First-principles data

According to PBEsol, indium sulfide (InS) (Pnnm) (sheared by +1.5% between the [010] and [001] axes) has a direction-averaged hole mass mh (harmonic mean) of 0.322 mₑ, a strain-induced change in total energy of 0.356 meV atom⁻¹ and a shear stress component of 0.336 GPa.